rev-vdW-DF2//r2SCAN+rVV10 gives the reaction Hf(NMe2)4 → Hf(NMe2)3* + NMe2* (Hf(NMe2)4 = tetrakis(dimethylamido)hafnium) at a full inhibitor layer of pyrrole (bound by pyrrole → C4H4N* + ½ H2; 4.7 per nm²) on bare (110) face of tungsten (1.48 nm² cell) (remark: not checked against measurements; from a constrained structure, not a true saddle) a ΔE_TS (vs. separated reactants) of 4.02 eV, an E_TS − E_IS, with the adsorbed state as initial state (IS) of 4.93 eV and a change in transition-state energy due to the inhibitor (inhibited − uninhibited, most favorable site on each) of 7.03 eV.
r2SCAN+rVV10 predicts that the reaction MoCl5 → MoCl4* + Cl* at a full inhibitor layer of trimethoxy(phenyl)silane (bound by SiPh(OMe)3 → SiC8H11O2* + CH3O*; 1.1 per nm²) on bare (100) face of TiN (1.78 nm² cell) (remark: not checked against measurements; its electronic state is in doubt) has a ΔE_TS (vs. separated reactants) of -6.08 eV, an E_TS − E_IS, with the adsorbed state as initial state (IS) of 1.02 eV, a change in transition-state energy due to the inhibitor (inhibited − uninhibited, most favorable site on each) of -0.45 eV and a ΔE_r for forming the adsorbed products from the non-interacting reactants of -6.64 eV.
rev-vdW-DF2 on r2SCAN+rVV10 geometries gives the reaction Si-H + H2O → Si-OH + H2 of one molecule with one Si-H bond in Si40C44H60 model of a-SiC:H at 42 at% H (mean over 3 typical bonds) (remark: barely checked against measurements; the glass is a bond-switching model; probably about 0.2 eV too low, to judge by coupled cluster on molecules) a transition-state energy relative to the gas-phase molecule and pristine glass of 2.04 eV and an E_a (from the molecule's lowest state next to the bond) of 2.24 eV.
rev-vdW-DF2 on r2SCAN+rVV10 geometries gives the reaction Ti-O + H2 → Ti-H + H-O of one molecule with one Ti-O bond in TiO2 (amorphous) (at one 1.92 Å bond picked as typical, with the attacked Ti bonded to 6 O, and the leaving O to 3 Ti at angles of 102° and 160° to the bond) (remark: barely checked against measurements; a learned potential made the glass; probably about 0.2 eV too low, to judge by coupled cluster on molecules; the search is unsure in glasses with a metal; reducing the cations instead may be far more favourable; the attacked bond doesn't fully break) a transition-state energy relative to the gas-phase molecule and pristine glass of 2.17 eV and an E_a (from the molecule's lowest state next to the bond) of 1.79 eV.
rev-vdW-DF2 on r2SCAN+rVV10 geometries predicts that the reaction Si-O + H2S → Si-SH + H-O of one molecule with one Si-O bond in SiO2 (amorphous) (at one 1.62 Å bond picked as typical, with the attacked Si bonded to 4 O, and the leaving O to 2 Si at an angle of 128° to the bond) (remark: barely checked against measurements; a learned potential made the glass; probably about 0.2 eV too low, to judge by coupled cluster on molecules) has a transition-state energy relative to the gas-phase molecule and pristine glass of 1.84 eV and an E_a (from the molecule's lowest state next to the bond) of 1.26 eV.
HSE06-D3(BJ)//r2SCAN+rVV10 predicts that the reaction [C5H7O2]* + Hf(MeCp)2Me(OMe) → Me* + [C5H7O2]Hf(MeCp)2(OMe)* (Hf(MeCp)2Me(OMe) = methoxo(methyl)bis(methylcyclopentadienyl)hafnium) at a full inhibitor layer of acetylacetone (enol) (bound by Hacac + OH* → C5H7O2* + H2O; 3.3 per nm²) on amorphous HfO2 with 6.7 OH/nm² (1.19 nm² cell) (remark: not checked against measurements; an unconfirmed saddle; one patch of a glass that a learned potential made) has a ΔE_TS (vs. separated reactants) of 1.35 eV and an E_TS − E_IS, with the adsorbed state as initial state (IS) of 2.16 eV.
r2SCAN+rVV10 gives the reaction [C5H7O2]* + TiCl4 → Cl* + [C5H7O2]TiCl3 at a full inhibitor layer of acetylacetone (enol) (bound by Hacac + NH2* → C5H7O2* + NH3; 3.4 per nm²), less one molecule per cell, on amorphous Si3N4 with 4.3 NH2 and 4.3 NH per nm² (1.16 nm² cell) (remark: not checked against measurements; its edge-sharing tetrahedra may be unusually reactive; one patch of a glass that a learned potential made; the slab has a lower form) a ΔE_TS (vs. separated reactants) of 1.63 eV, an E_TS − E_IS, with the adsorbed state as initial state (IS) of 2.76 eV, a ΔE_r for forming the adsorbed products from the non-interacting reactants of 0.03 eV and a reaction energy to the fully separated products, referenced to the separated reactants of -0.17 eV.
r2SCAN on r2SCAN+rVV10 geometries gives the reaction Si-O + HF → Si-F + H-O of one molecule with one Si-O bond in Hf2Si2O5N2 (amorphous) (at one 1.6 Å bond picked for a low transition state, with the attacked Si bonded to 3 O and 1 N, and the leaving O to 1 Si and 1 Hf at an angle of 137° to the bond) (remark: barely checked against measurements; a learned potential made the glass; other bonds change too; probably about 0.2 eV too low, to judge by coupled cluster on molecules; the search is unsure in glasses with a metal; the highest of 2 saddles; the attacked bond doesn't fully break) a transition-state energy relative to the gas-phase molecule and pristine glass of -0.33 eV.
r2SCAN on r2SCAN+rVV10 geometries gives the reaction Si-O + H2O → Si-OH + H-O of one molecule with one Si-O bond in porous OSG low-k dielectric (SiCOH) with Si:CH3 = 3:2 (represented by Si27C18O45H54) (at one 1.63 Å bond picked for a low product, with the attacked Si bonded to 3 O and 1 C, and the leaving O to 2 Si at an angle of 160° to the bond) (remark: barely checked against measurements; the glass is a bond-switching model; probably about 0.2 eV too low, to judge by coupled cluster on molecules) a transition-state energy relative to the gas-phase molecule and pristine glass of 1.51 eV and an E_a (from the molecule's lowest state next to the bond) of 1.67 eV.
optB88-vdW//r2SCAN+rVV10 gives the reaction O-[C3H9Si]* + MoCl5 → O-MoCl4* + [C3H9Si]Cl at a full inhibitor layer of (dimethylamino)trimethylsilane (bound by SiMe3(NMe2) + H* → SiC3H9* + C2H7N; 2.7 per nm²), less one molecule per cell, on amorphous Al2O3 with 7.2 OH/nm² (1.11 nm² cell) (remark: not checked against measurements; one patch of a glass that a learned potential made; the slab has a lower form) a ΔE_TS (vs. separated reactants) of -0.01 eV, an E_TS − E_IS, with the adsorbed state as initial state (IS) of 1.54 eV, a ΔE_r for forming the adsorbed products from the non-interacting reactants of -1.84 eV and a reaction energy to the fully separated products, referenced to the separated reactants of -1.19 eV.
optB88-vdW//r2SCAN+rVV10 predicts that the reaction [C4H9O3P]H* + Hf(OtBu)4 → [C4H9O3P]Hf(OtBu)3* + tBuOH (Hf(OtBu)4 = tetrakis(tert-butoxo)hafnium) at a full inhibitor layer of butylphosphonic acid (bound by BuPO3H2 → PC4H10O3* + ½ H2; 5.4 per nm²), less one molecule per cell, on bare (111) face of copper (1.48 nm² cell) (remark: not checked against measurements; a higher saddle may lie on the way; an unconfirmed saddle; the reference layer relaxed to a lower form) has a ΔE_TS (vs. separated reactants) of 1.76 eV and an E_TS − E_IS, with the adsorbed state as initial state (IS) of 2.88 eV.
rev-vdW-DF2//r2SCAN+rVV10 gives the reaction [C6H17N2Si]* + Mo(MeCp)(CO)2(NO) → [C6H17N2Si]Mo(MeCp)(CO)(NO)* + CO (Mo(MeCp)(CO)2(NO) = dicarbonyl(methylcyclopentadienyl)(nitrosyl)molybdenum) at a full inhibitor layer of bis(dimethylamino)dimethylsilane (bound by SiMe2(NMe2)2 → SiC6H17N2* + ½ H2; 2.0 per nm²) on bare (110) face of molybdenum (1.54 nm² cell) (remark: not checked against measurements; an unconfirmed saddle) a ΔE_TS (vs. separated reactants) of 1.74 eV and an E_TS − E_IS, with the adsorbed state as initial state (IS) of 2.34 eV.
rev-vdW-DF2//r2SCAN+rVV10 predicts that the reaction Hf(NO3)4 → HfN4O12* (with its ring open) at a full inhibitor layer of (dimethylamino)trimethylsilane (bound by SiMe3(NMe2) → SiC5H14N* + ½ H2; 1.9 per nm²) on bare (0001) face of ruthenium (1.57 nm² cell) (remark: not checked against measurements; from a constrained structure, not a true saddle; other bonds change too; the inhibitors move aside, over an unknown barrier; the top may be a constrained point on the way into the layer) has a ΔE_TS (vs. separated reactants) of -1.05 eV.
rev-vdW-DF2//r2SCAN+rVV10 predicts that the reaction [C6H6N]* + MoCl5 → Cl* + [C6H6N]MoCl4 at a full inhibitor layer of aniline (bound by aniline + OH* → C6H6N* + H2O; 2.7 per nm²), less one molecule per cell, on amorphous MoO3, OH coverage 4.1 nm⁻² (native MoOx model) (1.46 nm² cell) (remark: not checked against measurements; a structure isn't fully relaxed; an inhibitor lifts off the surface, over an unknown barrier; from a constrained structure, not a true saddle; its electronic state is in doubt; one patch of a glass that a learned potential made) has a ΔE_TS (vs. separated reactants) of -0.61 eV and an E_TS − E_IS, with the adsorbed state as initial state (IS) of 1.05 eV.
rev-vdW-DF2 on r2SCAN+rVV10 geometries gives the reaction Si-O + HF → Si-F + H-O of one molecule with one Si-O bond in amorphous MgSiO3 (lowest found in a search over such bonds) (remark: barely checked against measurements; a learned potential made the glass; probably about 0.2 eV too low, to judge by coupled cluster on molecules; the search is unsure in glasses with a metal; the molecule may have easier ways to react; the attacked bond doesn't fully break) a transition-state energy relative to the gas-phase molecule and pristine glass of -0.17 eV.
r2SCAN+rVV10 gives the reaction O-H* + Hf(NMe2)4 → O-Hf(NMe2)3* + HNMe2 (Hf(NMe2)4 = tetrakis(dimethylamido)hafnium) at a full inhibitor layer of acetic acid (bound by AcOH + OH* → C2H3O2* + H2O; 3.9 per nm²), less one molecule per cell, on amorphous Ta2O5 with 4.7 OH per nm² (1.27 nm² cell) (remark: not checked against measurements; from a constrained structure, not a true saddle; one patch of a glass that a learned potential made; the slab has a lower form) a ΔE_TS (vs. separated reactants) of -1.65 eV.
HSE06-D3(BJ)//r2SCAN+rVV10 gives the reaction O-[C3H9Si]* + MoO2Cl2 → O-MoOCl2(O[C3H9Si])* at a full inhibitor layer of (dimethylamino)trimethylsilane (bound by SiMe3(NMe2) + H* → SiC3H9* + C2H7N; 2.7 per nm²) on amorphous WO3 with 4.1 OH/nm² (model of the native oxide on W) (1.46 nm² cell) (remark: not checked against measurements; one patch of a glass that a learned potential made) a ΔE_TS (vs. separated reactants) of 1.47 eV, an E_TS − E_IS, with the adsorbed state as initial state (IS) of 2.02 eV and a ΔE_r for forming the adsorbed products from the non-interacting reactants of -0.17 eV.
r2SCAN+rVV10 gives the reaction Si-CH3 + HF → Si-F + CH4 of one molecule with one Si-CH3 bond in organosilica glass (SiCOH) with equimolar CH3 and Si (model composition Si22C22O33H66) (at one 1.85 Å bond picked for a low transition state, with the attacked Si bonded to 2 O and 2 C, and the leaving C to 3 H and 1 Si at angles of 111°, 111° and 113° to the bond) (remark: barely checked against measurements; the glass is a bond-switching model; probably about 0.2 eV too low, to judge by coupled cluster on molecules) a transition-state energy relative to the gas-phase molecule and pristine glass of 1.24 eV and an E_a (from the molecule's lowest state next to the bond) of 1.75 eV.
RPBE//r2SCAN+rVV10 predicts that the reaction Hf(NO3)4 → HfN4O12* (with its ring open) on bare (0001) face of cobalt (0.84 nm² cell) (remark: r2SCAN+rVV10 missed its lab check on barriers; a lower path may exist) has a ΔE_TS (vs. separated reactants) of 0.23 eV.